Within r2SCAN+rVV10, Au(H5O2)(NO3)4·H2O (space group C2/c, No. 15) is found to have a main component Vzz of the EFG tensor at Au of 2.11 ×10²¹ V/m², an electric field gradient asymmetry η at the gold nucleus of 0.89, a magnitude of the Au quadrupole coupling constant of 28.0 MHz and a highest-frequency Au NQR line of 15.7 MHz.

Within r2SCAN+SOC, Cs2NaMoCl6 double perovskite (space group Fm-3m, No. 225) is found to have a magnetocrystalline anisotropy coefficient of 0.0018 MJ/m³ and an anisotropy energy E_ani of 0.0031 meV per magnetic atom.

CoPt2Zn8 intermetallic (space group Immm, No. 71) was studied in DFT-r2SCAN, where its main component Vzz of the EFG tensor at Co equals -1.68 ×10²¹ V/m², its electric field gradient asymmetry η at the cobalt nucleus equals 0.23, its magnitude of the Co quadrupole coupling constant equals 17.1 MHz, its highest-frequency Co NQR line equals 3.65 MHz, its main component Vzz of the EFG tensor at Pt equals 16.4 ×10²¹ V/m² and its electric field gradient asymmetry η at the platinum nucleus equals 0.70.

Sc2CrAl3 (space group R-3m) was studied in r2SCAN+SOC, where its Cr orbital magnetic moment (spin quantization axis along c) equals -0.013 Bohr magnetons and its m_orb(Cr) for M ∥ a equals -0.011 Bohr magnetons.

Mo on Mg's site in Mg2Mo3O8 (space group P63mc) (site 2b at 1/3 2/3 0.44, in the growth that favours it most) was studied in r2SCAN with HSE06 band edges (remark: further charges may be stable), where its formation energy ΔEf with the Fermi level at the center of the bandgap equals -0.12 eV.

A Ti atom occupying a Nb lattice site (Ti_Nb) in monoclinic aluminum orthoniobate (space group C2/m, No. 12) (at the chemical potential limit most favorable to the defect) was studied in r2SCAN with HSE06 band edges (remark: further charges may be stable), where its formation energy E_f of the defect with charge 0 for a Fermi level at the top of the valence band equals 1.54 eV and its formation energy E_f of the defect with charge -1 for a Fermi level at the top of the valence band equals 2.98 eV.

Within r2SCAN with HSE06 band edges, O vacancy in Zr3O3N2 (space group Cmcm) (site 8f at 0 0.04 0.12, in the growth that favours it most) (remark: further charges may be stable) is found to have a formation energy E_f of the defect with charge +1 for a Fermi level at the top of the valence band of -0.49 eV.

Holes in ZrGeTeSe3 (space group Cmc21, No. 36) was studied in r2SCAN+SOC (remark: The undoped crystal's own electrons and holes change the coefficient by 10 μV/K or more up to 10¹⁸ per cm³ at 600 K and up to 10¹⁹ at 900 K, and the second set's often at heavier doping and lower temperature too. Those values hang on the gap, and on giving electrons and holes the same relaxation time. r2SCAN usually makes a gap too narrow. HSE06 gives these bands a gap of 0.86 eV), where its thermopower at 300 K for a doping level of 1e+21 cm⁻³ equals 19 μV/K.